First-principles data

* Re1 S4 W1 (P-6m2): DFT-LDA magnetization M 0.00 μB per atom
* Co3 Fe2 Ni3 (P-4m2): vdW-DF-cx magnetization M 1.46 μB per atom
* CuF (I4/mmm): WC magnetization M 0.00 μB per atom
* Cr1 Cu1 O4 Pb1 (C2/m): PBE+U magnetization M 0.00 μB per atom
* K1 S2 Ti1 (R-3m): WC magnetization M 0.22 μB per atom
* Cr7 La1 O12 (C2/m): PBE+U magnetization M 1.05 μB per atom
* TiNbO4 (I-4m2), +0.8% uniaxial strain along [110]: TPSS magnetization M 0.11 μB per atom
* Fe3 S1 Se2 (P-6m2), uniaxially strained by -0.8% along [1-100]: DFT (PBE) magnetization M 1.11 μB per atom
* Cu1 Rh2 (I4/mcm): DFT-LDA magnetization M 0.01 μB per atom
* Mn1 S4 Sr2 (I4/mmm): PW91 magnetization M 0.46 μB per atom
* Mn1 Pd1 (Pm-3m): DFT (PBE) (remark: not the ground state) magnetization M 2.19 μB per atom
* AgFeO2 (Cmcm), +3% uniaxial strain along [100]: HSE03 magnetization M 0.00 μB per atom